| Compound | Space group | System | Functional | Energy per atom referenced to the P63/m structure [meV per atom] |
|---|---|---|---|---|
| β-Si3N4 | P63/m | started as P63 | RPBE+D3 | 0.00 |